Calculated properties

| Crystal | Symmetry | Method | Result | lab value |
|---|---|---|---|---|
| HgMg3S2Te2 | R3m, No. 160 | r2SCAN meta-GGA | calculated density 4.339 g/cm³; mean nearest-neighbour distance 2.579 angstrom; length of lattice vector a 4.308 angstrom; unit cell dimension c 42.34 angstrom; average distance from the Mg site to its 4 nearest neighbors 2.607 angstrom | - |
| Ca3AgGa2 | P4/mmm, No. 123 | r2SCAN meta-GGA | calculated density 4.144 g/cm³; mean nearest-neighbour distance 3.160 angstrom; length of lattice vector a 3.669 angstrom; unit cell dimension c 10.94 angstrom; average distance from the Ga site to its 14 nearest neighbors 3.369 angstrom | - |
| Fr3CsBr4I4 | Amm2, No. 38 | HSE06 hybrid DFT | calculated density 4.014 g/cm³; mean nearest-neighbour distance 3.163 angstrom; length of lattice vector a 7.572 angstrom; b-axis length 7.572 angstrom; unit cell dimension c 23.51 angstrom; average first-shell bond length around the I site 3.120 angstrom | - |
| Na3LiBe2S4 | Cm, No. 8 | r2SCAN meta-GGA | calculated density 2.105 g/cm³; mean nearest-neighbour distance 2.363 angstrom; length of lattice vector a 12.39 angstrom; b-axis length 5.450 angstrom; unit cell dimension c 5.900 angstrom; conventional unit cell angle β 118.4 deg | - |
| MgAlGaO4 | Cmc21, No. 36 | HSE06 hybrid DFT | calculated density 4.920 g/cm³; mean nearest-neighbour distance 1.916 angstrom; length of lattice vector a 2.820 angstrom; b-axis length 9.341 angstrom; unit cell dimension c 9.483 angstrom; average distance d_avg from Al to the 6 nearest atoms 1.923 angstrom | - |
| WAu | Cmme, No. 67 | r2SCAN meta-GGA | calculated density 19.00 g/cm³; mean nearest-neighbour distance 2.731 angstrom; length of lattice vector a 3.263 angstrom; unit cell dimension c 9.154 angstrom; average distance from the W site to its 12 nearest neighbors 2.889 angstrom | - |
| SbNbO4 | I41/a, No. 88 | r2SCAN meta-GGA | calculated density 6.080 g/cm³; mean nearest-neighbour distance 1.960 angstrom; length of lattice vector a 5.241 angstrom; unit cell dimension c 11.09 angstrom; average distance d_avg from Sb to the 8 nearest atoms 2.386 angstrom | SbNbO4 (stibiocolumbite, Pna21): density 5.68 g/cm³ (calculated from unit cell, X-ray) |
| Cr5MoSi2 | P-4m2, No. 115 | r2SCAN meta-GGA | calculated density 7.213 g/cm³; mean nearest-neighbour distance 2.321 angstrom; length of lattice vector a 4.540 angstrom; unit cell dimension c 4.603 angstrom; average distance d_avg from Mo to the 14 nearest atoms 2.658 angstrom; average distance d_avg from Cr to the 14 nearest atoms 2.649 angstrom | - |